Compound & System & Functional & Remark & Result \\
\hline
gaseous NH2I & name: iodoamine & r2SCAN-D4//ωB97X-D3(BJ) & not checked against measurements & adiabatic IE 8.79 eV; vertical electron affinity 0.21 eV; adiabatic electron affinity (optimised anion fragmented but still loosely held together) 1.65 eV; vertical detachment energy of the anion (weakly bound fragments) 3.33 eV \\
gaseous WF4(SMe) & name: tetrafluoro(methanethiolato)tungsten & ωB97M-V//ωB97X-D3(BJ) & not checked against measurements & adiabatic IE 8.57 eV \\